Computed values

compound & symmetry & system & functional & mean absolute local magnetic moment [μB] & largest absolute magnetic moment on any atom [μB] \\
\hline
CoSi & P2$_1$3, No. 198 & atomic site-swapping disorder, Bragg–Williams order parameter 0.75, with 1 for perfect order and 0 for complete disorder, initialized ferromagnetically & PBEsol & 0.08 & 1.39 \\